Calculated properties

At the r²SCAN level, Y2CuAl (Fm-3m, no. 225) shows a spectral bandwidth of optical hyperbolicity of 0.00 eV, a chroma √(a*² + b*²) of 3, a color coordinate L* of 74, an a* value of 3, a b* value of 1 and a smallest eigenvalue of the plasma frequency tensor of 3.07 eV.
At the r²SCAN level, Mg2ZnIn (Fm-3m, no. 225) shows a spectral bandwidth of optical hyperbolicity of 0.00 eV, a color coordinate L* of 88 and a smallest eigenvalue of the plasma frequency tensor of 8.94 eV.
According to r²SCAN, Mg3In (I4/mmm) has a spectral bandwidth of optical hyperbolicity of 0.00 eV, a chroma √(a*² + b*²) of 2, a color coordinate L* of 93, an a* value of 1, a b* value of -1 and a smallest eigenvalue of the plasma frequency tensor of 6.06 eV.
According to r²SCAN, TiTa4C5 (I4/m) has a spectral bandwidth of optical hyperbolicity of 0.00 eV, a chroma √(a*² + b*²) of 17, a color coordinate L* of 70, an a* value of 9, a b* value of 15 and a smallest eigenvalue of the plasma frequency tensor of 6.98 eV.
According to r2SCAN+rVV10, BiThTe (P4/nmm, no. 129) has a spectral bandwidth of optical hyperbolicity of 0.85 eV, a chroma √(a*² + b*²) of 8, a color coordinate L* of 68, an a* value of -2, a b* value of -7 and a smallest eigenvalue of the plasma frequency tensor of 1.29 eV.
According to r2SCAN+rVV10, Sc2HfSe4 (C2/m, no. 12) has a spectral bandwidth of optical hyperbolicity of 0.00 eV, a chroma √(a*² + b*²) of 14, a color coordinate L* of 51, an a* value of 7, a b* value of -13 and a flat-surface absorptance averaged over the solar spectrum of 64 %.
According to r²SCAN, ordered Ta0.5Nb0.5S2 (P-3m1, no. 164) has a spectral bandwidth of optical hyperbolicity of 0.42 eV, a chroma √(a*² + b*²) of 24, a color coordinate L* of 68, an a* value of 0.00, a b* value of 24 and a smallest eigenvalue of the plasma frequency tensor of 1.48 eV.
At the r2SCAN+rVV10 level, BaGe (Cmcm, no. 63) shows a spectral bandwidth of optical hyperbolicity of 0.00 eV, a chroma √(a*² + b*²) of 3, a color coordinate L* of 70, an a* value of 1, a b* value of -3 and a smallest eigenvalue of the plasma frequency tensor of 0.96 eV.
According to r²SCAN, Pd5TlAs (P4/mmm, no. 123) has a spectral bandwidth of optical hyperbolicity of 0.00 eV, a chroma √(a*² + b*²) of 8, a color coordinate L* of 84, an a* value of -3, a b* value of 8 and a smallest eigenvalue of the plasma frequency tensor of 3.03 eV.
At the r2SCAN+rVV10 level, SrCuP (P63/mmc, no. 194) shows a spectral bandwidth of optical hyperbolicity of 0.00 eV, a chroma √(a*² + b*²) of 3, a color coordinate L* of 73, an a* value of -3, a b* value of 1 and a flat-surface absorptance averaged over the solar spectrum of 63 %.
According to r²SCAN, Y2Mo3Sn4 (P21/c, no. 14) has a spectral bandwidth of optical hyperbolicity of 0.00 eV, a chroma √(a*² + b*²) of 2, a color coordinate L* of 75, an a* value of -1, a b* value of 2 and a smallest eigenvalue of the plasma frequency tensor of 1.35 eV.
At the r²SCAN level, B2 AuCd (Pm-3m) shows a spectral bandwidth of optical hyperbolicity of 0.00 eV, a chroma √(a*² + b*²) of 4, a color coordinate L* of 92, an a* value of -3, a b* value of -2 and a smallest eigenvalue of the plasma frequency tensor of 9.14 eV.
According to r²SCAN, ScMg2Ga2Al5 (Cmmm, no. 65) has a spectral bandwidth of optical hyperbolicity of 0.00 eV, a chroma √(a*² + b*²) of 2, a color coordinate L* of 88, an a* value of -2, a b* value of 1 and a smallest eigenvalue of the plasma frequency tensor of 5.30 eV.
At the r2SCAN+rVV10 level, AgTeSe (P-3m1, no. 164) shows a spectral bandwidth of optical hyperbolicity of 0.00 eV, a chroma √(a*² + b*²) of 2, a color coordinate L* of 93, an a* value of -1, a b* value of -2 and a smallest eigenvalue of the plasma frequency tensor of 4.70 eV.
At the r²SCAN level, BaRhSi (Pnma) shows a spectral bandwidth of optical hyperbolicity of 0.00 eV, a chroma √(a*² + b*²) of 7, a color coordinate L* of 70, an a* value of -1, a b* value of 7 and a flat-surface absorptance averaged over the solar spectrum of 56 %.
At the r²SCAN level, CaPd2Si2 (I4/mmm, no. 139) shows a spectral bandwidth of optical hyperbolicity of 0.00 eV, a color coordinate L* of 81, a smallest eigenvalue of the plasma frequency tensor of 5.19 eV, a negative of the ratio of the real to the imaginary part of the permittivity at 532 nm of 0.70, an optical reflectance for 532 nm light of 56 % and a visible light transmission (VLT) at 10 nm film thickness of 44 %.
According to r²SCAN, CaPtAl (Pnma, no. 62) has a spectral bandwidth of optical hyperbolicity of 0.00 eV, a chroma √(a*² + b*²) of 4, a color coordinate L* of 77, an a* value of 3, a b* value of 3 and a smallest eigenvalue of the plasma frequency tensor of 3.01 eV.
At the r²SCAN level, NaCdSb (F-43m, no. 216) shows a spectral bandwidth of optical hyperbolicity of 0.00 eV, a chroma √(a*² + b*²) of 4, a color coordinate L* of 69, an a* value of 3, a b* value of 1 and a flat-surface absorptance averaged over the solar spectrum of 59 %.
According to r²SCAN, BaPd2Sn2 (P4/nmm, no. 129) has a spectral bandwidth of optical hyperbolicity of 0.00 eV, a chroma √(a*² + b*²) of 25, a color coordinate L* of 83, an a* value of -3, a b* value of 24 and a smallest eigenvalue of the plasma frequency tensor of 3.04 eV.
At the r²SCAN level, MgNiPb (Pnma, no. 62) shows a spectral bandwidth of optical hyperbolicity of 0.00 eV, a chroma √(a*² + b*²) of 7, a color coordinate L* of 71, an a* value of 5, a b* value of -5 and a smallest eigenvalue of the plasma frequency tensor of 4.10 eV.
According to r²SCAN, PdSb (Pm-3m, no. 221) has a spectral bandwidth of optical hyperbolicity of 0.00 eV, a chroma √(a*² + b*²) of 8, a color coordinate L* of 77, an a* value of 5, a b* value of 6 and a smallest eigenvalue of the plasma frequency tensor of 7.90 eV.
According to r²SCAN, Zr2BC2 (I4/mmm, no. 139) has a spectral bandwidth of optical hyperbolicity of 0.00 eV, a chroma √(a*² + b*²) of 4, a color coordinate L* of 75, an a* value of 2, a b* value of -4 and a smallest eigenvalue of the plasma frequency tensor of 4.92 eV.
According to r²SCAN, Pd2AlI (I4/mmm, no. 139) has a spectral bandwidth of optical hyperbolicity of 0.14 eV, a chroma √(a*² + b*²) of 4, a color coordinate L* of 64, an a* value of 4, a b* value of -1 and a smallest eigenvalue of the plasma frequency tensor of 0.54 eV.
According to r²SCAN, BaAcGaSi3 (P3m1, no. 156) has a spectral bandwidth of optical hyperbolicity of 0.00 eV, a chroma √(a*² + b*²) of 10, a color coordinate L* of 72, an a* value of 6, a b* value of 8 and a smallest eigenvalue of the plasma frequency tensor of 2.73 eV.